- Bi2Te3 (C2/m, no. 12): r2SCAN+rVV10 (remark: elastically unstable) elastic constant (C11) 41.4 GPa, elastic constant (C12) 12.1 GPa, elastic constant (C13) 14.7 GPa, elastic constant (C22) 71.0 GPa, elastic constant (C23) 19.4 GPa, elastic constant (C33) 25.5 GPa